First-principles data

Calculations on tetragonal K2RuCl4Br2 [I4/mmm, No. 139] with GGA-PBEsol yield a lowest q = 0 optical phonon frequency ν_opt (minus sign if imaginary) of -27.76 cm-1.